First-principles data

## rhombohedral ZrPu₃K₄Se₈ (R-3m, No. 166)
r²SCAN+rVV10 results
mean net atomic charge of K from Bader analysis: 0.79 e
mean net atomic charge of Pu from Bader analysis: 1.66 e
mean net atomic charge of Zr from Bader analysis: 2.02 e
mean net atomic charge of Se from Bader analysis: -1.27 e

## Ca3LaBi3 (P213)
r²SCAN+rVV10 results
stiffness coefficient c11: 86.0 GPa
stiffness coefficient c12: 20.5 GPa
stiffness coefficient c44: 21.3 GPa

## tetragonal silver(I) hexafluoroantimonate (P4₂/mcm, No. 132)
r²SCAN results
m_e* in the ab plane: 0.54 m0
effective mass of electrons along the crystallographic c axis: 0.53 m0

## hexagonal Zn₁₅Cu (P-6m2, No. 187)
r²SCAN results
minimum copper–zinc bond distance d_min: 2.64 Å
NN Zn–Zn separation: 2.65 Å

## rhombohedral SnAs₂Se₄ (R-3m, No. 166)
r²SCAN+rVV10 results
V_zz at the Sn nucleus: -1.12 ×10²¹ V/m²
EFG asymmetry parameter η at the Sn site: 0.00
V_zz at the As nucleus: -1.63 ×10²¹ V/m²
EFG asymmetry parameter η at the As site: 0.00
As NQCC (absolute value): 12.2 MHz
maximum arsenic nuclear quadrupole resonance (NQR) frequency: 6.11 MHz

## tetragonal AgLaCa₂ (P4mm, No. 99)
r²SCAN results
density of states at the Fermi level: 0.83 per eV per atom

## monoclinic Pd₂IrCa₈ (Cm, No. 8)
r²SCAN results
N_3d(E_F) of Ca in states/(eV·Ca atom): 0.40
N_5d(E_F) of Ir in states/(eV·Ir atom): 0.20
N_4d(E_F) of Pd in states/(eV·Pd atom): 0.064

## tetragonal ZnAu₆Cu₂ (P4₂/mnm, No. 136)
r²SCAN results
average Bader volume per Cu atom: 11.3 Å³
average Bader volume per Au atom: 18.2 Å³
average Bader volume per Zn atom: 10.6 Å³

## ZrPd2Au6 (C2/m)
r²SCAN results
reflectivity at 450 nm: 58 %
reflectivity at 550 nm: 54 %
reflectivity at 633 nm: 53 %
reflectivity at 650 nm: 53 %

## hexagonal SrP (P-62m, No. 189)
r²SCAN+rVV10 results
number of electrons in occupied 3p states per P atom: 4.5
band center ε_3p − E_VBM of occupied P states: -2.14 eV

## orthorhombic LiSb₃O₄I₂ (Amm2, No. 38)
r²SCAN results
V/N: 19.5 A^3/atom

## Na4U3OsN8 (R-3m)
HSE06 results
calculated E_gap: 0.84 eV

## orthorhombic C₈H₅NO₄ (Pna2₁, No. 33)
r²SCAN+rVV10 results
effective mass of electrons along the crystallographic c axis: 2.3 m0
electron effective mass along the b axis: 7.2 m0

## orthorhombic LaBaLiS₃ (Pnma, No. 62)
r²SCAN results
band center ε_3p − E_VBM of occupied S states: -1.45 eV

## tetragonal ZnRhCoV (P4mm, No. 99)
r²SCAN results
minimum vanadium–cobalt bond distance d_min: 2.48 Å
minimum cobalt–zinc bond distance d_min: 2.53 Å
minimum vanadium–rhodium bond distance d_min: 2.54 Å

## Ta3Zn3C (Fd-3m)
r²SCAN results
unscreened intraband plasma energy: 1.81 eV
first (lowest) plasmon energy: 18.16 eV
opaque-surface solar absorptance α_sol: 46 %
visible light transmission (VLT) through a 10 nm film: 24 %
mean interband ε″ (800–2500 nm): 39

## monoclinic TiGaF₅ (C2/c, No. 15)
r²SCAN+U results
hole effective mass at 3° from the normal to the ab plane: 0.96 m0
m_h* (∥ b): 1.8 m0
hole eff. mass (3° from a): 3.0 m0

## tetragonal HgCs₂SBr₆ (I4/mmm, No. 139)
r²SCAN+rVV10 results
V/N: 34.3 A^3/atom

## monoclinic IrGe₁₃Si₁₇P (Pm, No. 6)
r²SCAN results
ω_p: 1.23 eV
r.m.s. Fermi speed: 3.94 ×10⁵ m/s
bulk resistivity × electron mean free path: 142 ×10⁻¹⁶ Ω m²
lowest free-carrier plasma energy: 0.11 eV
maximum plasma energy ħω_p: 1.97 eV
ρ × λ (best axis): 60.5 ×10⁻¹⁶ Ω m²

## Hf2Ti3Sb2 (C2/m)
r²SCAN results
stiffness coefficient c44: 80.0 GPa
stiffness coefficient c55: 56.0 GPa
stiffness coefficient c66: 91.8 GPa
stiffness coefficient c15: 17.9 GPa
stiffness coefficient c25: 9.0 GPa
stiffness coefficient c35: 2.1 GPa

## tetragonal C₁₂H₁₂BBrCdN₈ (P4/n, No. 85)
r²SCAN results
band gap E_g neglecting spin-orbit coupling (r2SCAN): 4.71 eV

## tetragonal InMnCl₂F (P4/mmm, No. 123)
r²SCAN+U results
number of electrons in occupied 3p states per Cl atom: 5.5
band center ε_3p − E_VBM of occupied Cl states: -3.30 eV
number of electrons in occupied 2p states per F atom: 5.7
band center ε_2p − E_VBM of occupied F states: -4.57 eV

## monoclinic Zn₃Rh₂Ba₂ (C2/m, No. 12)
r²SCAN results
K_0: 60 GPa

## trigonal AuPt₂Te₃ (P-3m1, No. 164)
r²SCAN results
(ρλ)_max (worst transport axis): 35.4 ×10⁻¹⁶ Ω m²

## tetragonal SnAl₂Ga₂ (P4/mbm, No. 127)
r²SCAN results
ω_p: 8.49 eV
r.m.s. Fermi speed: 12.0 ×10⁵ m/s
bulk resistivity × electron mean free path: 8.72 ×10⁻¹⁶ Ω m²
lowest free-carrier plasma energy: 7.77 eV
maximum plasma energy ħω_p: 9.79 eV
ρ × λ (best axis): 7.11 ×10⁻¹⁶ Ω m²

## trigonal Zn₂Pt₂Ca₃As₄ (P-3m1, No. 164)
r²SCAN results
calculated energy gap including spin-orbit interaction: 0.00 eV

## monoclinic CeLaLi₂S₄ (P2/m, No. 10)
HSE06 results
calculated E_gap: 2.71 eV

## monoclinic Sn₄ZnIr (C2/m, No. 12)
r²SCAN results
enthalpy of formation: -0.02 eV/atom

## EuZn13 (Fm-3c)
r²SCAN results
K_0: 88 GPa

## orthorhombic Ag₂IrSc₃ (Cmmm, No. 65)
r²SCAN results
Fermi-level density of states g(E_F) in the presence of SOC: 0.59 per eV per atom

## Sc8NiGa2 (C2/m)
r²SCAN results
Ga NQCC (absolute value): 16.8 MHz
maximum gallium nuclear quadrupole resonance (NQR) frequency: 8.55 MHz

## Mn(HSO4)2·H2O (P21/c)
r²SCAN+U+rVV10 results
density of states effective mass of holes: 12 m0
VB effective density of states at room temperature: 1e+21 cm⁻³
valence-band separation E_v1 − E_v2 within the VBM spin channel: 0.00 eV